famatinite-type Cu3SbSe4, tellurium replacing copper (site 2 of 2), 1 in 12 by WC -> density of states within about 0.4 eV of the Fermi energy 0.487 states/eV per atom
NiAs-type PtSn [#194] by PBEsol -> density of states within about 0.4 eV of the Fermi energy 0.354 states/eV per atom